formula; symmetry; system; functional; mean nearest-neighbour (NN) spacing [Å]; thickness between the outermost atoms [Å]; cell length a [Å]
MnGeCl6; R3; isolated sheet, 1L; rev-vdW-DF2; 2.353; 2.721; 6.173